DFT results

Within DFT-r2SCAN, V4Ga5Al [P4/m] is found to have a plasma frequency of 2.75 eV, a rms Fermi velocity of 2.95 ×10⁵ m/s, a resistivity times mean free path of 21.1 ×10⁻¹⁶ Ω m², a lowest plasma frequency of 2.48 eV, a highest plasma frequency of 3.22 eV and a resistivity times mean free path along best axis of 15.7 ×10⁻¹⁶ Ω m².
Within DFT-HSE06, orthorhombic Rb$_3$SBr [#62] is found to have a theoretical least direct gap of 2.69 eV and a theoretical band gap with spin-orbit coupling of 2.69 eV.
monoclinic CaKPS$_4$ [#11] was studied in r2SCAN+rVV10, where its hole mass (along b) equals 0.55 m_e, its hole mass (along c) equals 4.8 m_e and its hole mass (normal to the bc plane) equals 10 m_e.
Ba3GeO [Imma] was studied in r2SCAN+rVV10 shifted to the HSE06 gap, where its theoretical onset above band gap equals 0.11 eV, its onset of direct absorption at 10 per μm equals 1.10 eV, its direct absorption at 589 nm equals 47 per μm and its efficiency of an ideal solar cell 0.5 μm thick by direct absorption equals 5.6 %.
Within r2SCAN+U, triclinic AlMnO$_3$ [#2] is found to have a shear modulus of 113 GPa, a Young's modulus of 288 GPa, a Poisson ratio of 0.27, a density of 4.58 g/cm³, a hydrostatic bulk modulus of 206 GPa and a universal anisotropy index of 0.38.
triclinic C$_{12}$H$_{12}$Br$_2$Cl$_2$CuN$_2$ [#2] was studied in r2SCAN+rVV10 shifted to the HSE06 gap, where its refractive index at 589 nm (at 46° from b) equals 1.77, its refractive index at 589 nm (at 34° from c) equals 1.89 and its refractive index at 589 nm (at 36° from a) equals 1.95.
Within DFT-r2SCAN, Y7Zn2Te2 [Imm2] is found to have a mean Bader basin volume (Y) of 21.7 Å³, a mean Bader basin volume (Zn) of 36.9 Å³ and a mean Bader basin volume (Te) of 41.1 Å³.
Within DFT-r2SCAN, Mo2SbS2 [P21/m] is found to have a shear modulus of 53.5 GPa, a Young's modulus of 133 GPa, a Poisson ratio of 0.24, a density of 6.53 g/cm³, a hydrostatic bulk modulus of 83.3 GPa and a universal anisotropy index of 0.41.
Within DFT-r2SCAN, monoclinic BeAs$_2$ [#15] is found to have an elastic constant (C11) of 138 GPa, an elastic constant (C12) of 44.8 GPa, an elastic constant (C13) of 48.2 GPa, an elastic constant (C22) of 138 GPa, an elastic constant (C23) of 48.3 GPa and an elastic constant (C33) of 133 GPa.
Within DFT-r2SCAN, tetragonal Cu$_4$Ti$_2$Sc [#139] (remark: metallic, and in good metals electrons carry most of the heat) is found to have a bulk over shear modulus of 2.31, a longitudinal sound speed of 5.64 km/s, a transverse sound speed of 2.96 km/s, a mean sound speed of 3.31 km/s, a Debye temperature of 405 K and a minimum lattice thermal conductivity of 1.1 W/(m K).
Within r2SCAN+rVV10, rhombohedral Li$_2$RbAsI$_6$ [#148] is found to have an energy above hull of 39 meV/atom, a cohesive energy of 2.53 eV/atom, a density of 3.97 g/cm³ and a formation energy with spin-orbit coupling of -0.929 eV/atom.
Within DFT-r2SCAN, HfTiW4 [F-43m] is found to have a volume of 17.7 Å³/atom.
Within r2SCAN+U, monoclinic barium hexahydroxocuprate(II) [#14] is found to have a net moment of 0.00 μB/atom.
Within DFT-r2SCAN, cubic NiFe$_4$Mo [#216] is found to have a permittivity at 633 nm (ε1) of -0.29 and a permittivity at 633 nm (ε2) of 28.
rhombohedral Y$_4$Ra$_3$O$_9$ [#155] was studied in r2SCAN + SOC, where its valence spin splitting equals 0.00 meV and its conduction spin splitting equals 0.00 meV.
Within DFT-r2SCAN, Ru2ZrAl [P4/mmm] is found to have an energy of formation of -0.74 eV/atom.
monoclinic PuScK$_2$S$_4$ [#10] was studied in r2SCAN+rVV10, where its nearest neighbours (Sc–S) equals 2.62 Å, its nearest neighbours (Pu–S) equals 2.78 Å and its nearest neighbours (K–S) equals 3.10 Å.
Within DFT-r2SCAN, tetragonal ZnPtPdHf [#119] is found to have an interband ε2 (3 eV) of 15 and an interband ε2 (5 eV) of 11.
Within DFT-r2SCAN, tetragonal Au$_6$YSi$_2$ [#123] is found to have an electrons per atom (filled shells, Y 4d) of 2.1, a band centre from the Fermi level (filled shells, Y 4d) of -3.22 eV, an electrons per atom (filled shells, Au 5d) of 9.7, a band centre from the Fermi level (filled shells, Au 5d) of -4.94 eV, an electrons per atom (filled shells, Si 3p) of 3.1 and a band centre from the Fermi level (filled shells, Si 3p) of -4.63 eV.
cubic YLa$_7$ [#225] was studied in DFT-r2SCAN, where its shear modulus equals 12.7 GPa, its Young's modulus equals 32.6 GPa, its Poisson ratio equals 0.28, its density equals 6.02 g/cm³, its hydrostatic bulk modulus equals 25.0 GPa and its universal anisotropy index equals 0.69.
Within DFT-r2SCAN, Ba3NiC4 [C2/m] (remark: metallic, and in good metals electrons carry most of the heat) is found to have a bulk over shear modulus of 2.61, a longitudinal sound speed of 3.67 km/s, a transverse sound speed of 1.85 km/s, a mean sound speed of 2.07 km/s, a Debye temperature of 223 K and a minimum lattice thermal conductivity of 0.54 W/(m K).
Within DFT-r2SCAN, monoclinic Pt$_2$Rh$_2$NiCo$_4$ [#12] is found to have a resistivity times mean free path along worst axis of 12.7 ×10⁻¹⁶ Ω m² and a spin polarisation of current of 42 %.
Within DFT-r2SCAN, hexagonal Ga$_3$Rh$_2$Ca [#191] is found to have a colour CIELAB (L*) of 79, a colour CIELAB (a*) of 3, a colour CIELAB (b*) of 12 and a colour CIELAB (C*) of 12.
CrRuF6 [R-3] was studied in r2SCAN+U, where its elastic constant (C15) equals -6.2 GPa.